We ran r2SCAN on NbAgGe₂ (P4/nmm) and found that its E_f is -0.1 eV per atom.